When orthorhombic Mg2TiAl [No. 22] is calculated with SCAN (remark: doubtful: it includes the strain energy of another functional's geometry), the mixing energy relative to Ti3Al and Mg3Al in the I4/mmm structure is 161.7 meV per atom.